Calculated properties

Task: estimate the PBEsol result for Si diffusion along the Σ17 (530)[001] symmetric tilt grain boundary in bcc W (remark: the same calculation in r2SCAN missed its lab check; may depend on the cell's width).
Answer: activation energy in the easiest direction minus the bulk's -2.93 eV and activation energy in the easiest direction minus the bulk's, plus the segregation energy -3.98 eV

Task: estimate the r2SCAN result for interfacial diffusion of O at the Mo(110)/TiN(111) coincidence interface with N-terminated TiN (matched at 14:13 surface cells, rotated by 0.8°, TiN strained by 0.2% and -2.7%) (remark: this method missed its lab check; an idealized interface; the path in the bulk is nearly flat, and its top is unsure).
Answer: activation energy in the easiest direction minus the bulk's 1.86 eV and activation energy in the easiest direction minus the bulk's, plus the segregation energy -0.30 eV

Q: What does PBEsol give for P diffusion along the (21-31) twin boundary in hcp Ru (remark: the same calculation in r2SCAN missed its lab check; may depend on the cell's width)?
A: The activation energy in the easiest direction minus the bulk's is -2.38 eV and the activation energy in the easiest direction minus the bulk's, plus the segregation energy is -4.39 eV.

Q: What does r2SCAN give for Cu diffusion along the coincidence interface of Ru(0001) with bcc Ta(110) (matched at 6:5 surface cells, rotated by 19.5°, Ta strained by 0.2% and -1.8%) (remark: this method missed its lab check; an idealized interface; metastable, as the host can rebuild around the defect; may depend on the cell's width)?
A: The activation energy in the easiest direction minus the bulk's is -1.15 eV and the activation energy in the easiest direction minus the bulk's, plus the segregation energy is -1.66 eV.

Task: estimate the r2SCAN result for Hf diffusion within the Σ5 symmetric tilt grain boundary with (210) boundary plane and [001] tilt axis in fcc Ir (remark: this method missed its lab check; may depend on the cell's width).
Answer: activation energy in the easiest direction minus the bulk's -1.15 eV and activation energy in the easiest direction minus the bulk's, plus the segregation energy -1.93 eV

Q: What does r2SCAN give for O diffusion along the Σ7 (321)[-111] symmetric tilt grain boundary in bcc Mo (remark: this method missed its lab check; the path in the bulk is nearly flat, and its top is unsure)?
A: The activation energy in the easiest direction minus the bulk's is 0.44 eV and the activation energy in the easiest direction minus the bulk's, plus the segregation energy is -1.97 eV.

Task: estimate the r2SCAN result for Mn diffusion along the Σ27 (115)[1-10] symmetric tilt grain boundary in fcc Cu (remark: this method missed its lab check; may depend on the cell's width).
Answer: activation energy in the easiest direction minus the bulk's -0.36 eV and activation energy in the easiest direction minus the bulk's, plus the segregation energy -0.65 eV

Q: What does r2SCAN give for O transport along the coincidence interface of Mo(110) with Ru(0001) (matched at 15:16 surface cells, rotated by 24.7°, Ru strained by 3% and 0.9%) (remark: this method missed its lab check; an idealized interface; the path in the bulk is nearly flat, and its top is unsure)?
A: The activation energy in the easiest direction minus the bulk's is 0.81 eV and the activation energy in the easiest direction minus the bulk's, plus the segregation energy is -0.26 eV.